V_O defect in amorphous In-W-Zn oxide, In/W/Zn = 3/1/2, averaged over sites, E_F = CBM, ½O2 reference
functional: DFT-HSE06
remark: a learned potential made the glass; not checked against measurements; single trapped electrons weren't searched, and may be lower in hybrids; some of its traps are shallow in r2SCAN, and may ionise in a larger cell; at some sites another trap is over 1 eV lower
E^f (q = 0): 3.36 eV

N* on Rh(111) with 9.9 pre-adsorbed CO* per nm², simulation cell of 1.01 nm² in the surface plane
functional: r²SCAN+rVV10//rev-vdW-DF2
remark: the same calculation in rev-vdW-DF2 missed its lab check on clean surfaces; the slab's lower magnetic state isn't used
formation energy ΔE_f with respect to gaseous NH3 and H2: 1.05 eV
ΔE_ads relative to the clean surface (positive = weaker adsorption): 0.70 eV

interstitial H near the Ge(001)/SiO2 interface, 2.4 Å into the amorphous SiO2 from interface 2, bonded to 1 O at charge +1, bonded to 1 H at charge -1, Fermi level at the VBM of Ge, against H2 molecules
functional: DFT-r2SCAN
remark: one site in one model; the defect moves or rebonds away from this site; not checked against measurements
defect formation energy E_f for q = 0: 1.26 eV
defect formation energy E_f for q = -1: 0.39 eV

Mo(CO)5 on the Si-terminated (110) surface of Mo5Si3
functional: optB88-vdW//rev-vdW-DF2
remark: the same calculation in rev-vdW-DF2 missed its lab check; a ligand is bound by another atom than usual
formation energy referenced to solid Mo and gas-phase CH4, H2O and H2: 7.07 eV